According to LAK on r2SCAN geometries, an O atom (bonded to 4 In and 1 Zn at 2.20 to 2.40 Å) in amorphous indium gallium zinc oxide with an atomic ratio of In:Ga:Zn = 3:2:1 (quenched structure 3, no defects) (remark: such values missed their lab check; a learned potential made the glass) has an oxygen-17 quadrupolar coupling C_Q of -1.69 MHz.
According to DFT (r2SCAN), an O atom (bonded to 2 In and 2 Zn; 2.70 Å from the defect) at interstitial H (charge -1; as H on metal; nearest metals Zn at 1.7 Å, Zn at 1.9 Å, In at 2.3 Å, Zn at 2.5 Å and Zn at 3.1 Å) in amorphous indium gallium zinc oxide with an atomic ratio of In:Ga:Zn = 5:1:6 (remark: such values missed their lab check; a learned potential made the glass; usually not the lowest form at this charge; includes a lasting rearrangement of the glass) has an oxygen-17 quadrupolar coupling C_Q of 5.57 MHz and an EFG tensor asymmetry of 0.37.
According to LAK on r2SCAN geometries, an O atom (bonded to 1 In and 2 Ga at 1.91 to 2.17 Å) in a-In-Ga-O (cation ratio In:Ga = 1:2) (quenched structure 8, no defects) (remark: such values missed their lab check; a learned potential made the glass) has an oxygen-17 quadrupolar coupling C_Q of 4.92 MHz.
According to DFT (r2SCAN), an O atom (bonded to 3 Ga; 3.74 Å from the defect) at interstitial H (charge -1; as H on metal; nearest metals Ga at 1.7 Å, Zn at 1.7 Å, Ga at 3.0 Å, Ga at 3.1 Å and Ga at 3.2 Å) in a-Ga-Zn-O (cation ratio Ga:Zn = 5:1) (remark: such values missed their lab check; a learned potential made the glass; usually not the lowest form at this charge; includes a lasting rearrangement of the glass) has an oxygen-17 quadrupolar coupling C_Q of 5.13 MHz and an EFG tensor asymmetry of 0.44.
At the DFT (r2SCAN) level, an O atom (bonded to 4 Zn; 2.81 Å from the defect) at interstitial H (charge -1; as a hydroxyl; nearest metals Zn at 2.3 Å, Zn at 2.3 Å, Zn at 2.5 Å, Zn at 2.5 Å and In at 2.6 Å) in a-In-Zn-O (cation ratio In:Zn = 1:5) (remark: such values missed their lab check; a learned potential made the glass; it may ionize in a larger cell; metals trap two of the electrons, and in HSE06 such forms are almost never as stable as charge +1) shows an oxygen-17 quadrupolar coupling C_Q of -0.83 MHz and an EFG tensor asymmetry of 0.59.
At the HSE06 on r2SCAN geometries level, an O atom (bonded to 1 In and 2 Ga; 2.85 Å from the defect) at an O vacancy holding one H (charge -1; as H on metal; the missing O was bonded to 1 In and 2 Ga; nearest metals Ga at 1.4 Å, Ga at 1.6 Å, In at 2.4 Å, Ga at 2.9 Å and Ga at 3.4 Å) in a-In-Ga-O (cation ratio In:Ga = 1:5) (remark: such values missed their lab check; a learned potential made the glass; metals trap two of the electrons, and in HSE06 such forms are almost never as stable as charge +1) shows an oxygen-17 quadrupolar coupling C_Q of 6.07 MHz.
According to DFT (r2SCAN), an O atom (bonded to 2 Ga and 2 Zn; 2.21 Å from the defect) at an O vacancy (charge +2; the missing O was bonded to 2 Ga and 2 Zn; nearest metals Ga at 2.1 Å, Ga at 2.3 Å, Zn at 2.4 Å, Zn at 2.7 Å and Ga at 3.6 Å) in a-Ga-Zn-O (cation ratio Ga:Zn = 2:1) (remark: such values missed their lab check; a learned potential made the glass) has an oxygen-17 quadrupolar coupling C_Q of -3.63 MHz and an EFG tensor asymmetry of 0.73.
According to LAK on r2SCAN geometries, an O atom (bonded to 1 Ga and 3 Zn; 3.44 Å from the defect) at interstitial H (charge -1; as a hydroxyl; nearest metals Zn at 2.4 Å, Zn at 2.4 Å, Ga at 2.5 Å, Zn at 2.9 Å and Zn at 3.1 Å) in a-Ga-Zn-O (cation ratio Ga:Zn = 1:2) (remark: such values missed their lab check; a learned potential made the glass; metals trap two of the electrons, and in HSE06 such forms are almost never as stable as charge +1; includes a lasting rearrangement of the glass; the sign means little, as η is near 1) has an oxygen-17 quadrupolar coupling C_Q of -2.49 MHz.
At the r2SCAN with semicore states level, an O atom (bonded to 3 In at 2.07 to 2.09 Å) in a-In-Ga-O (cation ratio In:Ga = 1:1) (quenched structure 8, no defects) (remark: such values missed their lab check; a learned potential made the glass) shows an oxygen-17 quadrupolar coupling C_Q of 5.25 MHz.
According to LAK on r2SCAN geometries, an O atom (bonded to 4 In at 2.12 to 2.22 Å) in a-In-Zn-O (cation ratio In:Zn = 1:1) (quenched structure 6, no defects) (remark: such values missed their lab check; a learned potential made the glass) has an oxygen-17 quadrupolar coupling C_Q of -1.77 MHz.
According to HSE06 on r2SCAN geometries, an O atom (bonded to 3 Ga; 3.44 Å from the defect) at an O vacancy holding two H (charge 0; as two H on metals; the missing O was bonded to 3 Ga; nearest metals Ga at 1.7 Å, Ga at 2.1 Å, Ga at 2.9 Å, Ga at 3.2 Å and Ga at 3.5 Å) in amorphous form of Ga2O3 (remark: such values missed their lab check; a learned potential made the glass) has an oxygen-17 quadrupolar coupling C_Q of 6.09 MHz.
At the LAK on r2SCAN geometries level, an O atom (neighbours Ga at 1.82 Å (which has 4 O), Ga at 1.86 Å (4 O), Zn at 1.91 Å (3 O); 3.62 Å from the defect) at an O vacancy (charge 0; the missing O was bonded to 2 Ga and 1 Zn; nearest metals Ga at 0.9 Å, Ga at 2.0 Å, Zn at 2.2 Å, Zn at 2.9 Å and Ga at 3.2 Å) in amorphous indium gallium zinc oxide with an atomic ratio of In:Ga:Zn = 2:3:1 (remark: such values missed their lab check; a learned potential made the glass; includes a lasting rearrangement of the glass) shows an oxygen-17 quadrupolar coupling C_Q of 4.97 MHz and an EFG tensor asymmetry of 0.57.